Calculated properties

According to MS0, ZnCdIn2Ga2Se4Te4 [C2] (remark: doubtful: it includes the strain energy of another functional's geometry) has a mixing enthalpy with respect to C2 CdInGaSe2Te2 and C2 ZnInGaSe2Te2 of 3.670 meV atom⁻¹.